Simulation summary

When the (10-11) surface of Ca2SnSe3 in P-3m1 (ending in half a plane of Sn over Se, from the bulk band edges) is calculated with r2SCAN+rVV10, the EA is 2.54 eV.